With DFT-PBEsol, we obtain for CsGaRe2O6 (P4/mmm) (remark: doubtful: the run may have ended in a false, metastable or unconverged electronic or spin state) a net magnetic moment of 0.01 μB/atom.

With DFT-PBE, we obtain for Fe7MnB4 (Cmm2) (+2.4% biaxial strain in the (001) plane) a net magnetic moment of 1.09 μB/atom.